Calculated properties

* EuVO4 (space group I41/amd): vdW-DF-cx μ_spin(Eu) 6.00 μ_B
* Ruddlesden-Popper strontium orthotitanate (space group #139), on the r2SCAN structure: LC-ωPBE calculated minimum vertical gap between the valence and conduction bands 8.92 eV
* β-thorium disilicide: r²SCAN0 ΔHf -0.66 eV atom⁻¹; vs experiment: formation enthalpy -174.1 kJ/mol (hexagonal, 298 K)
* CeOs4P12 (space group #204): LAK calculated minimum vertical gap between the valence and conduction bands 0.43 eV; vs experiment: optical gap 0.3 eV (filled skutterudite, optical)